Computed values

HfTi2Pt4Sb4 (Ama2) was studied in OFR2 (remark: doubtful), where its hole mass (harmonic mean over directions) equals 0.505 m_e. ordered In$_{0.4}$Ga$_{0.6}$As$_{0.4}$Sb$_{0.6}$ (R3m) (biaxially strained by +1.6% in the (0001) plane) was studied in r²SCAN, where its volume equals 30 Å³ per atom.